Calculated properties

With DFT-r2SCAN, we obtain for Hf3B2C2 in R-3m a minimum eigenvalue of the electron-phonon resistivity tensor ρe-ph at 300 K of 12.74 μΩ cm, a ρ_max/ρ_min over crystal directions of 1.12, a Ziman resistivity ρe-ph at T = 77 K (r²SCAN) of 1.12 μΩ cm, a temperature coefficient of the phonon-limited resistivity at 300 K in r2SCAN of 0.502 % per K, a τ_Drude (300 K, r2SCAN) of 20.0 fs and a Drude plasma frequency calculated with r2SCAN of 4.23 eV.
Calculations on FeNiPt in #44 with DFT-PBEsol yield a minimum eigenvalue of the electron-phonon resistivity tensor ρe-ph at 300 K of 3.83 μΩ cm, an average transport spin polarization P (phonon scattering only) of 81 %, a magnitude of the mean spin polarization P of the phonon-limited conductivity of 81 % and a maximum spin polarization of the phonon-limited current over all directions of 90 %.
Calculations on Tb2Au2In in P4/mbm with DFT-r2SCAN yield a minimum eigenvalue of the electron-phonon resistivity tensor ρe-ph at 300 K of 32.84 μΩ cm.
With DFT-PBEsol, we obtain for CoNiSi4 in P4/mmm a minimum eigenvalue of the electron-phonon resistivity tensor ρe-ph at 300 K of 6.58 μΩ cm, a ρ_max/ρ_min over crystal directions of 1.15, a Ziman resistivity ρe-ph at T = 77 K of 0.59 μΩ cm, a phonon-limited TCR at 300 K of 0.422 % per K, a Drude relaxation time at 300 K of 22.1 fs and a Drude plasma frequency ωp from PBEsol of 5.67 eV.
Calculations on NbIn4S2 in #164 (spin-orbit: if heavy) with DFT-r2SCAN yield a minimum eigenvalue of the electron-phonon resistivity tensor ρe-ph at 300 K of 29.76 μΩ cm, a ρ_max/ρ_min over crystal directions of 16.88, a phonon-limited resistivity at 77 K from the Ziman formula (r2SCAN, including any spin-orbit correction) of 9.25 μΩ cm, a d ln ρe-ph/dT at T = 300 K (r2SCAN, SOC-corrected where applicable) of 0.348 % per K, a τ_Drude (300 K, r2SCAN, SOC-corrected where applicable) of 4.1 fs and a r²SCAN intraband plasma frequency with spin-orbit coupling correction, if any of 5.22 eV.
With DFT-PBEsol, we obtain for Sc3ZrN4 in #221 a minimum eigenvalue of the electron-phonon resistivity tensor ρe-ph at 300 K of 11.15 μΩ cm, a ρ_max/ρ_min over crystal directions of 1.00, a Ziman resistivity ρe-ph at T = 77 K of 0.39 μΩ cm, a phonon-limited TCR at 300 K of 0.528 % per K, a Drude relaxation time at 300 K of 17.6 fs and a Drude plasma frequency ωp from PBEsol of 5.00 eV.
Calculations on Mn3Co3Ge2As in #189 with DFT-PBEsol yield a minimum eigenvalue of the electron-phonon resistivity tensor ρe-ph at 300 K of 26.03 μΩ cm, an average transport spin polarization P (phonon scattering only) of 67 %, a magnitude of the mean spin polarization P of the phonon-limited conductivity of 67 % and a maximum spin polarization of the phonon-limited current over all directions of 87 %.
Calculations on Ni3GaTe2 in #194 with DFT-PBEsol yield a minimum eigenvalue of the electron-phonon resistivity tensor ρe-ph at 300 K of 16.54 μΩ cm, a ρ_max/ρ_min over crystal directions of 4.99, a Ziman resistivity ρe-ph at T = 77 K of 3.86 μΩ cm, a phonon-limited TCR at 300 K of 0.357 % per K, a Drude relaxation time at 300 K of 13.7 fs and a Drude plasma frequency ωp from PBEsol of 3.97 eV.
Calculations on Ni5Ag7Zn2Al2Ge2 in #123 (spin-orbit: if heavy) with DFT-r2SCAN yield a minimum eigenvalue of the electron-phonon resistivity tensor ρe-ph at 300 K of 10.67 μΩ cm, a ρ_max/ρ_min over crystal directions of 1.36, a phonon-limited resistivity at 77 K from the Ziman formula (r2SCAN, including any spin-orbit correction) of 2.21 μΩ cm, a d ln ρe-ph/dT at T = 300 K (r2SCAN, SOC-corrected where applicable) of 0.352 % per K, a τ_Drude (300 K, r2SCAN, SOC-corrected where applicable) of 12.5 fs and a r²SCAN intraband plasma frequency with spin-orbit coupling correction, if any of 5.78 eV.
Calculations on La2ZnO2 in #139 with DFT-r2SCAN yield a minimum eigenvalue of the electron-phonon resistivity tensor ρe-ph at 300 K of 47.73 μΩ cm.
With DFT-r2SCAN, we obtain for Ga in Cmce (spin-orbit: if heavy) a minimum eigenvalue of the electron-phonon resistivity tensor ρe-ph at 300 K of 7.18 μΩ cm, a ρ_max/ρ_min over crystal directions of 7.23, a phonon-limited resistivity at 77 K from the Ziman formula (r2SCAN, including any spin-orbit correction) of 2.57 μΩ cm, a d ln ρe-ph/dT at T = 300 K (r2SCAN, SOC-corrected where applicable) of 0.352 % per K, a τ_Drude (300 K, r2SCAN, SOC-corrected where applicable) of 10.9 fs and a r²SCAN intraband plasma frequency with spin-orbit coupling correction, if any of 5.67 eV.
Calculations on Mn3Co2 in #139 with DFT-PBEsol yield a minimum eigenvalue of the electron-phonon resistivity tensor ρe-ph at 300 K of 47.10 μΩ cm, a magnitude of the mean spin polarization P of the phonon-limited conductivity of 0.00 % and a maximum spin polarization of the phonon-limited current over all directions of 0.00 %.
With DFT-r2SCAN, we obtain for Sc4MgB4ON2 in #160 a minimum eigenvalue of the electron-phonon resistivity tensor ρe-ph at 300 K of 38.60 μΩ cm.
Calculations on Mg2Ni3Ge in #166 with DFT-PBEsol yield a minimum eigenvalue of the electron-phonon resistivity tensor ρe-ph at 300 K of 5.82 μΩ cm, a ρ_max/ρ_min over crystal directions of 3.77, a Ziman resistivity ρe-ph at T = 77 K of 1.46 μΩ cm, a phonon-limited TCR at 300 K of 0.374 % per K, a Drude relaxation time at 300 K of 29.1 fs and a Drude plasma frequency ωp from PBEsol of 3.84 eV.
With DFT-PBEsol, we obtain for HfZrN2 in #166 a minimum eigenvalue of the electron-phonon resistivity tensor ρe-ph at 300 K of 11.90 μΩ cm, a ρ_max/ρ_min over crystal directions of 1.18, a Ziman resistivity ρe-ph at T = 77 K of 1.27 μΩ cm, a phonon-limited TCR at 300 K of 0.428 % per K, a Drude relaxation time at 300 K of 5.8 fs and a Drude plasma frequency ωp from PBEsol of 8.23 eV.
With DFT-r2SCAN, we obtain for Hf3O in R-3c a minimum eigenvalue of the electron-phonon resistivity tensor ρe-ph at 300 K of 30.50 μΩ cm, a ρ_max/ρ_min over crystal directions of 2.21, a Ziman resistivity ρe-ph at T = 77 K (r²SCAN) of 8.11 μΩ cm, a temperature coefficient of the phonon-limited resistivity at 300 K in r2SCAN of 0.365 % per K, a τ_Drude (300 K, r2SCAN) of 21.3 fs and a Drude plasma frequency calculated with r2SCAN of 2.19 eV.
Calculations on TiCu3Si in #129 (spin-orbit: if heavy) with DFT-r2SCAN yield a minimum eigenvalue of the electron-phonon resistivity tensor ρe-ph at 300 K of 9.47 μΩ cm, a ρ_max/ρ_min over crystal directions of 1.37, a phonon-limited resistivity at 77 K from the Ziman formula (r2SCAN, including any spin-orbit correction) of 1.24 μΩ cm, a d ln ρe-ph/dT at T = 300 K (r2SCAN, SOC-corrected where applicable) of 0.386 % per K, a τ_Drude (300 K, r2SCAN, SOC-corrected where applicable) of 19.9 fs and a r²SCAN intraband plasma frequency with spin-orbit coupling correction, if any of 4.86 eV.
Calculations on YCu4Zn in P-6m2 (spin-orbit: if heavy) with DFT-r2SCAN yield a minimum eigenvalue of the electron-phonon resistivity tensor ρe-ph at 300 K of 12.28 μΩ cm, a ρ_max/ρ_min over crystal directions of 1.65, a phonon-limited resistivity at 77 K from the Ziman formula (r2SCAN, including any spin-orbit correction) of 3.17 μΩ cm, a d ln ρe-ph/dT at T = 300 K (r2SCAN, SOC-corrected where applicable) of 0.350 % per K, a τ_Drude (300 K, r2SCAN, SOC-corrected where applicable) of 8.3 fs and a r²SCAN intraband plasma frequency with spin-orbit coupling correction, if any of 5.95 eV.
With DFT-PBEsol, we obtain for RuRh3Be16Al4 in #215 a minimum eigenvalue of the electron-phonon resistivity tensor ρe-ph at 300 K of 17.06 μΩ cm, a ρ_max/ρ_min over crystal directions of 1.00, a Ziman resistivity ρe-ph at T = 77 K of 0.79 μΩ cm, a phonon-limited TCR at 300 K of 0.528 % per K, a Drude relaxation time at 300 K of 32.1 fs and a Drude plasma frequency ωp from PBEsol of 2.99 eV.
Calculations on Sc2CuN in #123 (spin-orbit: if heavy) with DFT-r2SCAN yield a minimum eigenvalue of the electron-phonon resistivity tensor ρe-ph at 300 K of 17.69 μΩ cm, a ρ_max/ρ_min over crystal directions of 66.08, a phonon-limited resistivity at 77 K from the Ziman formula (r2SCAN, including any spin-orbit correction) of 2.20 μΩ cm, a d ln ρe-ph/dT at T = 300 K (r2SCAN, SOC-corrected where applicable) of 0.431 % per K, a τ_Drude (300 K, r2SCAN, SOC-corrected where applicable) of 16.5 fs and a r²SCAN intraband plasma frequency with spin-orbit coupling correction, if any of 3.36 eV.
With DFT-PBEsol, we obtain for Fe3Pt in #225 a minimum eigenvalue of the electron-phonon resistivity tensor ρe-ph at 300 K of 3.67 μΩ cm, an average transport spin polarization P (phonon scattering only) of 92 %, a magnitude of the mean spin polarization P of the phonon-limited conductivity of 92 % and a maximum spin polarization of the phonon-limited current over all directions of 92 %.
Calculations on Sr4YN3 in #166 (spin-orbit: if heavy) with DFT-r2SCAN yield a minimum eigenvalue of the electron-phonon resistivity tensor ρe-ph at 300 K of 4.64 μΩ cm, a ρ_max/ρ_min over crystal directions of 190.86, a phonon-limited resistivity at 77 K from the Ziman formula (r2SCAN, including any spin-orbit correction) of 0.88 μΩ cm, a d ln ρe-ph/dT at T = 300 K (r2SCAN, SOC-corrected where applicable) of 0.394 % per K, a τ_Drude (300 K, r2SCAN, SOC-corrected where applicable) of 120.4 fs and a r²SCAN intraband plasma frequency with spin-orbit coupling correction, if any of 2.42 eV.
Calculations on CaCoGa2Al4 in #123 with DFT-r2SCAN yield a minimum eigenvalue of the electron-phonon resistivity tensor ρe-ph at 300 K of 12.40 μΩ cm, a ρ_max/ρ_min over crystal directions of 1.64, a Ziman resistivity ρe-ph at T = 77 K (r²SCAN) of 1.70 μΩ cm, a temperature coefficient of the phonon-limited resistivity at 300 K in r2SCAN of 0.385 % per K, a τ_Drude (300 K, r2SCAN) of 13.4 fs and a Drude plasma frequency calculated with r2SCAN of 5.06 eV.
With DFT-PBEsol, we obtain for Fe2Ni3Cu in #65 a minimum eigenvalue of the electron-phonon resistivity tensor ρe-ph at 300 K of 3.09 μΩ cm, an average transport spin polarization P (phonon scattering only) of 92 %, a magnitude of the mean spin polarization P of the phonon-limited conductivity of 92 % and a maximum spin polarization of the phonon-limited current over all directions of 94 %.
Calculations on Ni3ZnGa2 in #191 (spin-orbit: if heavy) with DFT-r2SCAN yield a minimum eigenvalue of the electron-phonon resistivity tensor ρe-ph at 300 K of 4.37 μΩ cm, a ρ_max/ρ_min over crystal directions of 4.89, a phonon-limited resistivity at 77 K from the Ziman formula (r2SCAN, including any spin-orbit correction) of 1.46 μΩ cm, a d ln ρe-ph/dT at T = 300 K (r2SCAN, SOC-corrected where applicable) of 0.362 % per K, a τ_Drude (300 K, r2SCAN, SOC-corrected where applicable) of 18.4 fs and a r²SCAN intraband plasma frequency with spin-orbit coupling correction, if any of 5.35 eV.
With DFT-PBEsol, we obtain for Zr5BSb3 in #193 a minimum eigenvalue of the electron-phonon resistivity tensor ρe-ph at 300 K of 23.66 μΩ cm, a ρ_max/ρ_min over crystal directions of 1.85, a Ziman resistivity ρe-ph at T = 77 K of 4.56 μΩ cm, a phonon-limited TCR at 300 K of 0.383 % per K, a Drude relaxation time at 300 K of 22.6 fs and a Drude plasma frequency ωp from PBEsol of 2.52 eV.
With DFT-PBEsol, we obtain for Co3Ni12Ga in #229 a minimum eigenvalue of the electron-phonon resistivity tensor ρe-ph at 300 K of 3.55 μΩ cm, an average transport spin polarization P (phonon scattering only) of 89 %, a magnitude of the mean spin polarization P of the phonon-limited conductivity of 89 % and a maximum spin polarization of the phonon-limited current over all directions of 89 %.
With DFT-PBEsol, we obtain for Co3Cu in Pm-3m a minimum eigenvalue of the electron-phonon resistivity tensor ρe-ph at 300 K of 3.24 μΩ cm, an average transport spin polarization P (phonon scattering only) of 87 %, a magnitude of the mean spin polarization P of the phonon-limited conductivity of 87 % and a maximum spin polarization of the phonon-limited current over all directions of 87 %.
Calculations on LiOsPt in #156 with DFT-r2SCAN yield a minimum eigenvalue of the electron-phonon resistivity tensor ρe-ph at 300 K of 5.23 μΩ cm, a ρ_max/ρ_min over crystal directions of 34.03, a Ziman resistivity ρe-ph at T = 77 K (r²SCAN) of 1.19 μΩ cm, a temperature coefficient of the phonon-limited resistivity at 300 K in r2SCAN of 0.364 % per K, a τ_Drude (300 K, r2SCAN) of 16.2 fs and a Drude plasma frequency calculated with r2SCAN of 6.24 eV.
With DFT-PBEsol, we obtain for Ni7Pd in #123 a minimum eigenvalue of the electron-phonon resistivity tensor ρe-ph at 300 K of 2.12 μΩ cm, an average transport spin polarization P (phonon scattering only) of 77 %, a magnitude of the mean spin polarization P of the phonon-limited conductivity of 77 % and a maximum spin polarization of the phonon-limited current over all directions of 78 %.
Calculations on LiZr2ON2 in #139 with DFT-PBEsol yield a minimum eigenvalue of the electron-phonon resistivity tensor ρe-ph at 300 K of 19.67 μΩ cm, a ρ_max/ρ_min over crystal directions of 2.79, a Ziman resistivity ρe-ph at T = 77 K of 2.02 μΩ cm, a phonon-limited TCR at 300 K of 0.443 % per K, a Drude relaxation time at 300 K of 7.2 fs and a Drude plasma frequency ωp from PBEsol of 5.20 eV.
With DFT-PBEsol, we obtain for NaCl-type ScBi a minimum eigenvalue of the electron-phonon resistivity tensor ρe-ph at 300 K of 17.88 μΩ cm, a ρ_max/ρ_min over crystal directions of 1.00, a Ziman resistivity ρe-ph at T = 77 K of 2.79 μΩ cm, a phonon-limited TCR at 300 K of 0.363 % per K, a Drude relaxation time at 300 K of 32.8 fs and a Drude plasma frequency ωp from PBEsol of 2.89 eV.